Computed values

NbHf$_{2}$S$_{3}$Te$_{3}$ (No. 156) by r²SCAN+D3(BJ) -> unit cell dimension a 3.681 Å, c 19.14 Å, mass density 6.869 g/cm3, mean nearest-neighbor separation 2.665 Å